DFT results

At the DFT (r2SCAN) level, the Re$_{7}$Os(1 1 1) surface [Fm$\bar{3}$m] shows a surface energy of 2.6 J/m².
At the r²SCAN+rVV10 level, the (10-18) surface of Ga2GeTe2 [P-3m1] (remark: may be polar) shows a surface energy of 0.5 J/m².
According to DFT (r2SCAN), the Na$_{7}$Bi$_{2}$Nb$_{5}$O$_{21}$(10$\bar{1}$1) surface [R3] has a surface energy of 0.9 J/m².
At the DFT (r2SCAN) level, the Na$_{2}$Ta$_{5}$N$_{8}$(1 0 0) surface [P2/c] shows a surface energy of 0.9 J/m².
According to DFT (r2SCAN), the (010) surface of Ba4Y2Cu5FeO14 [Cmmm] has a surface energy of 0.8 J/m².
At the DFT (r2SCAN) level, the (111) surface of CrB [Cmcm] shows a surface energy of 2.8 J/m².
According to r²SCAN+D4, the Ge$_{3}$TeSe$_{2}$(10$\bar{1}$2) surface [P3m1] has a surface energy of 0.3 J/m².
According to DFT (r2SCAN), the Ta$_{6}$Ga$_{2}$Ge$_{9}$As(1 0 $\bar{1}$) surface [C2] has a surface energy of 1.5 J/m².
According to r²SCAN+rVV10, the Ta$_{2}$Mn$_{2}$SiP(0 1 1) surface [Pmc2$_{1}$] has a surface energy of 3.0 J/m².
According to DFT (r2SCAN), the MgCd$_{2}$O$_{3}$(3 1 0) surface [Cmc2$_{1}$] has a surface energy of 1.1 J/m².
At the DFT (r2SCAN) level, the (110) surface of SnGe9Si6 [F-43m] shows a surface energy of 1.4 J/m².
At the DFT (r2SCAN) level, the (001) surface of AgInSn2Se2S4 [I41/amd] shows a surface energy of 0.2 J/m².
According to DFT (r2SCAN), the GdAl$_{23}$Si$_{6}$O$_{48}$(0 0 1) surface [Pm] has a surface energy of 1.1 J/m².
At the DFT (r2SCAN) level, the (310) surface of Sr2Cu2Ga [Immm] shows a surface energy of 0.6 J/m².
According to DFT (r2SCAN), the NiIr$_{2}$(0 1 1) surface [Immm] (non-spin-polarized) has a surface energy of 2.8 J/m².
According to DFT (r2SCAN), the Ag$_{3}$CdO$_{4}$(1 1 1) surface [P$\bar{4}$3n] has a surface energy of 0.9 J/m².